We ran hybrid DFT (HSE06) on MoRu3 (space group P6_3/mmc, hexagonal) and found that its mean atomic volume is 14 Å³/atom.